Simulation summary

transition-state theory on rev-vdW-DF2//r2SCAN+rVV10 run on amorphous HfO₂ surface bearing 6.7 OH groups per nm², reaction HfCl4 → HfCl3* + Cl* at a full inhibitor layer of butanoic acid (bound by nPrCOOH + OH* → C4H7O2* + H2O; 5.0 per nm²), 1.19 nm² slab cell, gas phase at 10 Pa (remark: not checked against measurements; from a constrained structure, not a true saddle; in the adsorbed product the ligand only bridges to the surface; one patch of a glass that a learned potential made; other bonds change too; the inhibitors move aside, over an unknown barrier; the product can fall back, so it assumes a further step that takes 1 s; the top may be a constrained point on the way into the layer; the top of the way in, as none of the reaction's own was located; with estimated vibrations) finished: log10(r_net / s⁻¹) per site at 150 °C, competing reactions neglected = -16.0, log10(r_net / s⁻¹) per site at 250 °C, competing reactions neglected = -13.2, log10(r_net / s⁻¹) per site at 350 °C, competing reactions neglected = -12.2